First-principles data

[transition-state theory on ωB97M-V//r²SCAN+rVV10 with a CCSD(T) cluster correction] amorphous SiO₂ surface with an OH density of 4.1 nm⁻², etch step (*O)SiF3 + H2O(g) → *OH + SiF3(OH)(g) (H2O breaking the last Si-O back bond; once the site has reacted with 1 HF), one Si at the site coordinated before the step to F at 1.56, 1.57 and 1.57 Å and O at 1.59 Å, 1.45 nm² simulation cell (remark: r2SCAN+rVV10 missed its lab check on barriers; a higher saddle may lie on the way; one patch of a glass that a learned potential made; one site of one small amorphous model; the surface is metastable, as it has a lower form): common logarithm of the reaction frequency per free site in s⁻¹ at 250 °C, gas supplied at 1 Torr = -4.5, common logarithm of the reaction frequency per free site in s⁻¹ at 600 °C, gas supplied at 1 Torr = -1.9, log10(k/s⁻¹) from the adsorbed state at 25 °C = -9.9, log10(k/s⁻¹) from the adsorbed state at 250 °C = -0.5, log10(k/s⁻¹) from the adsorbed state at 600 °C = 4.5
[transition-state theory on HSE06-D3(BJ)//r²SCAN+rVV10 with a ωB97M-V cluster correction] otherwise Cl-terminated Si(001)-(2×1), reaction Si4H10(g) → Si2H5* + Si2H5* (dissociative adsorption) at the two atoms of one dimer (bare Si and bare Si), cell cross-section 2.36 nm² parallel to the surface (remark: r2SCAN+rVV10 missed its lab check on barriers; a lower path may exist): log10 of the number of barrier crossings per second per free site from the gas at 1 Torr, 400 °C = 0.2, log10 of the number of barrier crossings per second per free site from the gas at 1 Torr, 600 °C = 0.2, log10 of the number of barrier crossings per second per free site from the gas at 1 Torr, 800 °C = 0.2, log10 of the number of barrier crossings per second per free site from the gas at 1 Torr, 1000 °C = 0.2, log10(k/s⁻¹) from the adsorbed state at 400 °C = 6.0, log10(k/s⁻¹) from the adsorbed state at 600 °C = 7.5
[transition-state theory on ωB97M-V//r²SCAN+rVV10] otherwise H-terminated Si₀.₅Ge₀.₅(001)-(2×1), coherently strained to Si (−2.0% strain), reaction SiHCl3(g) → SiHCl2* + Cl* (dissociative adsorption) at the two atoms of one dimer (bare Si and bare Si), cell cross-section 2.36 nm² parallel to the surface (remark: r2SCAN+rVV10 missed its lab check on barriers; one random arrangement of the alloy): log10 of the number of barrier crossings per second per free site from the gas at 1 Torr, 400 °C = 2.4, log10 of the number of barrier crossings per second per free site from the gas at 1 Torr, 600 °C = 2.2, log10 of the number of barrier crossings per second per free site from the gas at 1 Torr, 800 °C = 2.1, log10 of the number of barrier crossings per second per free site from the gas at 1 Torr, 1000 °C = 2.0, log10(k/s⁻¹) from the adsorbed state at 400 °C = 9.7, log10(k/s⁻¹) from the adsorbed state at 600 °C = 10.2